compound; symmetry; system; method; remark; result
Ni₄ZnAl(100) slab; C2/m, no. 12; slab thickness = 11.5 Å; HISS; -; electronic DOS in a window of about ±0.2 eV centered on the Fermi energy 0.409 states/eV per atom
Y₂PdAs₂(10-10) slab; P6₃mc, no. 186; slab thickness = 14.7 Å; r²SCAN+D3(BJ); -; electronic DOS in a window of about ±0.2 eV centered on the Fermi energy 0.216 states/eV per atom
Cr2WMoN4; P-6m2; -; DFT (PBEsol); -; "electronic DOS in a window of about ±0.2 eV centered on the Fermi energy 0.582 states/eV per atom; arithmetic mean of the Voigt and Reuss shear moduli 236.8 GPa; Hill-averaged Young's modulus 587.1 GPa; elastic tensor component C11 656.0 GPa; elastic tensor component C12 207.7 GPa; elastic tensor component C13 218.4 GPa"
CaLa₂P; -; (11-20) surface slab, film thickness ~8 Å, plane indexed on the ordered lattice; DFT-LDA; -; electronic DOS in a window of about ±0.2 eV centered on the Fermi energy 1.311 states/eV per atom
Ba2Rh2Zn; R-3m; (11-20) surface, 8.9 Å film; r2SCAN meta-GGA; -; electronic DOS in a window of about ±0.2 eV centered on the Fermi energy 0.709 states/eV per atom
MgTi2C; P63/mmc; (10-10) surface, 13.3 Å film; r2SCAN meta-GGA; -; electronic DOS in a window of about ±0.2 eV centered on the Fermi energy 0.686 states/eV per atom
Y3CuAl5; -; (10-10) film, about 12 Å thick (on the ordered crystal's own axes), with La for the outermost Y; DFT (PBEsol); -; electronic DOS in a window of about ±0.2 eV centered on the Fermi energy 0.603 states/eV per atom
Fe₅Co₃; I4/mmm, no. 139; -; DFT (PBEsol); -; "electronic DOS in a window of about ±0.2 eV centered on the Fermi energy 0.475 states/eV per atom; spin polarization P close to the Fermi level -32.76 %; highest spin magnetic moment among all atomic sites 2.708 Bohr magnetons"
Ni₅Al₃(100) slab; Pbam, no. 55; slab thickness = 7.4 Å; r²SCAN+rVV10; -; electronic DOS in a window of about ±0.2 eV centered on the Fermi energy 0.568 states/eV per atom
Pt₅Cu₂Ga(100) slab; Pbam, no. 55; slab thickness = 5.4 Å; r2SCAN meta-GGA; -; electronic DOS in a window of about ±0.2 eV centered on the Fermi energy 0.863 states/eV per atom
YMnVSi₂(100) slab; I-4m2, no. 119; slab thickness = 7.6 Å; r2SCAN meta-GGA; doubtful; "electronic DOS in a window of about ±0.2 eV centered on the Fermi energy 0.575 states/eV per atom; spin polarization P close to the Fermi level 1.23 %; highest spin magnetic moment among all atomic sites 3.673 Bohr magnetons"
Au₂Cu₂Sn₃Bi(11-20) slab; P3m1, no. 156; slab thickness = 8.6 Å; r2SCAN meta-GGA; doubtful; electronic DOS in a window of about ±0.2 eV centered on the Fermi energy 0.390 states/eV per atom
Ca₄PdAg(110) slab; P4/mcc, no. 124; slab thickness = 10.4 Å; r2SCAN meta-GGA; -; electronic DOS in a window of about ±0.2 eV centered on the Fermi energy 0.628 states/eV per atom
TiAgAl2; P4mm; (110) surface, 4.2 Å film; DFT-LDA; -; electronic DOS in a window of about ±0.2 eV centered on the Fermi energy 1.091 states/eV per atom
ZrCo2P2; -; (100) film, about 7 Å thick (on the ordered crystal's own axes), with Ni for the outermost Co; DFT (PBEsol); -; electronic DOS in a window of about ±0.2 eV centered on the Fermi energy 0.610 states/eV per atom
CaLaAuZn(110) slab; F-43m, no. 216; slab thickness = 7.7 Å; DFT (PBEsol); -; electronic DOS in a window of about ±0.2 eV centered on the Fermi energy 0.953 states/eV per atom
Pu₂Pd₂In; P4/mbm, no. 127; -; DFT-LDA; not the ground state; "electronic DOS in a window of about ±0.2 eV centered on the Fermi energy 3.654 states/eV per atom; spin polarization P close to the Fermi level 82.52 %; highest spin magnetic moment among all atomic sites 5.081 Bohr magnetons"
Nb₄Mo₃Ru₂(10-10) slab; P-3m1, no. 164; slab thickness = 7.7 Å; DFT (PBEsol); doubtful; electronic DOS in a window of about ±0.2 eV centered on the Fermi energy 0.924 states/eV per atom
Ti₅O₂(001) slab; C2/c, no. 15; slab thickness = 10.7 Å; DFT-LDA; -; electronic DOS in a window of about ±0.2 eV centered on the Fermi energy 0.849 states/eV per atom
Cu₂GeS₃(010) slab; Imm2, no. 44; slab thickness = 22.1 Å; SG4; -; electronic DOS in a window of about ±0.2 eV centered on the Fermi energy 0.079 states/eV per atom
Y₃ScIn₄; -; (110) surface slab, about 10 Å thick, with zinc in place of the outermost indium; HSE06 hybrid DFT; -; electronic DOS in a window of about ±0.2 eV centered on the Fermi energy 0.822 states/eV per atom
Hf₂S(11-20) slab; P6₃/mmc, no. 194; slab thickness = 6.7 Å; r2SCAN meta-GGA; -; electronic DOS in a window of about ±0.2 eV centered on the Fermi energy 0.634 states/eV per atom
PtPd4Bi; C2/m; -; MS0; -; electronic DOS in a window of about ±0.2 eV centered on the Fermi energy 0.697 states/eV per atom
Ni₅Si₂(010) slab; Cccm, no. 66; slab thickness = 11.0 Å; DFT (PBEsol); -; electronic DOS in a window of about ±0.2 eV centered on the Fermi energy 0.696 states/eV per atom